B1 zirconium carbide, Nb-for-Zr substitution (Nb<sub>Zr</sub>), 1 in 16 by HSE06 (remark: doubtful: it includes the strain energy of another functional's geometry) => substitution energy 0.4 eV
Y-Sc-Pd-Sn compound YScPd<sub>4</sub>Sn<sub>2</sub> (R-3m), (11-20) surface, 6.9 Å film by PBEsol => work function 3.8 eV
BaTiO3 (Amm2), Y substituting for Ba, 1 in 8 by r²SCAN => lattice constant a 3.979 Å, lattice constant b 5.629 Å, lattice constant c 5.659 Å, mean distance from the doped site to its 12 nearest neighbours 2.752 Å, change in volume per atom -2.657 %
vanadium iron gallium selenide (V<sub>3</sub>FeGaSe<sub>8</sub>) (R3m), neutral Se vacancy defect (Va<sub>Se</sub>) (next to 3 V), 26-atom cell, from the pure elements by PBEsol => formation energy 3.5 eV
Hf1 Se4 Te1, Y-for-Hf substitution (Y<sub>Hf</sub>) in a sheet, 25% Y by r²SCAN => height between the outermost atoms 3.275 Å, mean distance from the doped site to its 6 nearest neighbours 2.855 Å, change in area per atom 1.156 %
La3BiS2 (P-3m1) by r²SCAN => calculated band gap 0.0 eV
ordered In<sub>0.4</sub>Al<sub>0.6</sub>P<sub>0.4</sub>As<sub>0.6</sub> (Cm), neutral Al vacancy defect (Vac<sub>Al</sub>) (next to 2 As and 2 P), 30-atom cell by r²SCAN => calculated widest gap near the Fermi level 1.560 eV, calculated gap between filled and empty levels 0.000 eV
titanium chromium carbide (Ti<sub>2</sub>Cr<sub>2</sub>C<sub>3</sub>) (C2/m), (001) surface, 14.4 Å film by LDA (remark: doubtful: the result may owe much to the strain of another method's geometry) => work function 3.8 eV
NaGaSe2 (I-42d) by PBEsol => calculated band gap 1.7 eV
Pd4Cu3Ga (I4/mmm), neutral C interstitial, 32-atom cell by HSE06 => density of states within about 0.4 eV of the Fermi level 0.261 states/eV per atom
La-Pt-In-Sn compound La<sub>3</sub>Pt<sub>3</sub>InSn<sub>2</sub> (Amm2) by MACE-MPA-0 (machine-learned potential) => formation energy -1.1 eV/atom
Cs4 H12 Ni2 Pd1 Pt1 (C2/m) by r2SCAN+rVV10 (remark: doubtful: it includes the strain energy of another functional's geometry) => energy of mixing from Cs2PdNiH6 and Cs2PtNiH6 in the P-3m1 structure 8.239 meV/atom
W-Mo-Cr compound W<sub>4</sub>Mo<sub>4</sub>Cr (Fmmm), (010) surface, 14.0 Å film by PBEsol => work function 4.4 eV
ordered BeS<sub>0.5</sub>Te<sub>0.5</sub> (I-42d), As-for-S substitution (As<sub>S</sub>), 1 in 8 by SCAN (remark: doubtful) => net spin moment of the cell 0.333 μB, largest spin moment on one atom 0.090 μB
Nb-Ni compound Nb<sub>2</sub>Ni<sub>3</sub> (C2/m) by HSE12 => density of states within about 0.4 eV of the Fermi level 0.543 states/eV per atom
y-yttrium disilicate, Sn-for-Y substitution (Sn<sub>Y</sub>), 1 in 8 by r²SCAN => substitution energy 7.6 eV
iron nickel selenide (FeNiSe<sub>4</sub>) (C2/m), ultrathin sheet, 1 layer by HSEsol (remark: doubtful: this k-mesh is coarse for a metal) => work function 5.3 eV
La3Cu (P4/mmm), (110) surface, 12.8 Å film by r²SCAN => mean distance to the nearest neighbour 3.105 Å, distance between the film's outermost nuclei 10.54 Å, shortest distance between two atoms 2.962 Å
Ta-V-Pt compound Ta<sub>3</sub>VPt<sub>12</sub> (Fmm2) by PBEsol => density of states within about 0.4 eV of the Fermi level 0.639 states/eV per atom, energy of mixing from VPt3 and TaPt3 in the Pmmn structure 3.927 meV/atom
(100)-oriented orthorhombic YVO<sub>3</sub> surface, 5.6 Å film by HSE06 => net magnetic moment 0.4 μB/atom
H-type La2Si2O7 (P-1), neutral La vacancy (site 2 of 4), 44-atom cell, from the pure elements by LDA (remark: doubtful: it includes the strain energy of another functional's geometry) => formation energy 15.0 eV
ordered CuIn<sub>0.5</sub>Al<sub>0.5</sub>SSe (P1), Ti-for-In substitution (Ti<sub>In</sub>), 1 in 4 by PBEsol => net spin moment of the cell 0.995 μB, largest spin moment on one atom 0.803 μB
NiAs-type nickel polonide by LDA => density of states within about 0.4 eV of the Fermi level 0.696 states/eV per atom
TaMoW2B2 (Cmmm) by PBEsol => density of states within about 0.4 eV of the Fermi level 0.439 states/eV per atom, energy of mixing from TaWB and MoWB in the P4/mbm structure -6.504 meV/atom
tetragonal scheelite bismuth vanadate, Zn-for-Bi substitution (Zn<sub>Bi</sub>), 1 in 4 by r²SCAN => lattice constant a 5.038 Å, lattice constant c 11.44 Å, mean distance from the doped site to its 8 nearest neighbours 2.384 Å, change in volume per atom -4.793 %
NiAs-type BaO (P63/mmc) by optB86b-vdW (remark: doubtful: it includes the strain energy of another functional's geometry) => formation energy -2.8 eV/atom; vs measured: BaO (cubic, Fm-3m): formation enthalpy = -558.1 kJ/mol (293 K)
mercury bismuth oxide (Hg<sub>7</sub>BiO<sub>8</sub>) (Cm), far pair by r2SCAN+D3(BJ) (remark: doubtful) => interaction energy of the pair (negative for attraction) -1.402 eV
HfScNbB6 (P-6m2) by PBEsol+DMFT => largest lasting moment of a d shell in the paramagnet 0.073 μB, largest instantaneous moment of a d shell 1.669 μB, mass enhancement of the quasiparticles 1.025
Mg-La-Au-In compound Mg<sub>3</sub>La<sub>3</sub>AuIn<sub>2</sub> (P31m), neutral In vacancy defect (Vac<sub>In</sub>), 27-atom cell, from the pure elements by PET-OMAD-S (machine-learned potential) => formation energy 1.4 eV
C5 Si4 W1 (P3m1), B-for-Si substitution (B<sub>Si</sub>) (site 2 of 4), 1 in 16 by PBEsol => substitution energy 1.8 eV
ordered Sr<sub>0.5</sub>Ca<sub>0.5</sub>Ag<sub>2</sub>Al<sub>2</sub> (Imma) by PET-MAD-S 1.6 (machine-learned potential) => transverse speed of sound in a polycrystal 2.053 km/s, elastic Debye temperature 247.3 K
barium zinc arsenide (Ba<sub>2</sub>ZnAs<sub>2</sub>) (C2/c), Ga-for-Zn substitution (Ga<sub>Zn</sub>), 1 in 6 by PBEsol => substitution energy 0.4 eV